First-principles data

When a C atom (in CH3; bonded to 3 H, and to Si of the surface) of reacted AlMe3 (split into C2H6AlCl (with Cl from the slab, with no bond to the surface) and CH3 (on Si)) on α-cristobalite SiO₂(101) surface with 4.9 Cl atoms per nm² (at a coverage of 0.61/nm²) is calculated with HSE06 ΔSCF on r2SCAN+rVV10 geometries (remark: not checked against measurements; other products may be lower), the core-level C 1s binding-energy shift (relative to C bonded to 3 H and Al in gaseous AlMe3) is 0.23 eV.